Calculated properties

an adlayer of MeCp on Al/Sc-terminated Al3Sc(111) (2.03 nm² cell) was studied in rev-vdW-DF2 (remark: not checked against measurements), where its mean formation energy per adsorbate (0.5 per nm², against CH4(g) and H2(g)) equals 4.85 eV, its mean formation energy per adsorbate (1.0 per nm², against CH4(g) and H2(g)) equals 4.90 eV, its mean formation energy per adsorbate (1.5 per nm², against CH4(g) and H2(g)) equals 4.95 eV and its mean formation energy per adsorbate (2.0 per nm², against CH4(g) and H2(g)) equals 5.02 eV.

Within DFT-r2SCAN, the hcp Ru(0001) / 3.1 O atoms per nm² / CsCl-type RuAl(110) junction (listed from the bottom up, matched at 15:8 surface cells, strained by up to 2%, close-packed rows parallel) (remark: this method missed its lab check; an idealized interface; the parted faces rebuild; it has moments that may be an artifact) is found to have a work of separation (at the weakest cut) of 3.49 J/m².

A Ga atom (neighbours O at 1.85, 1.91 and 1.96 Å; H at 1.54 Å; nearest metal Zn at 3.19 Å; 1.54 Å from the defect) at interstitial H (charge -1; as H on metal; nearest metals Ga at 1.5 Å, Ga at 3.6 Å, Ga at 3.6 Å and Zn at 3.9 Å) in underdense amorphous InGaZnO₄ of density 4.75 g/cm³ was studied in HSE06 ΔSCF on r2SCAN geometries (remark: not checked against measurements; a learned potential made the glass; usually not the lowest form at this charge; without the cell's charged background, about 0.2 eV higher per unit of positive charge), where its core-level Ga 2p binding-energy shift (relative to its element's mean in the defect-free film) equals -0.13 eV.

(Ca, Ta)-codoped w-AlN with Ca on 16.7% and Ta on 8.33% of cation sites (zero external stress, random alloy modelled by one Al₃₆Ca₈Ta₄N₄₈ SQS) was studied in DFT-PBEsol, where its static permittivity perpendicular to c (at fixed strain) equals 10.04 and its static permittivity along c (at fixed strain) equals 11.94.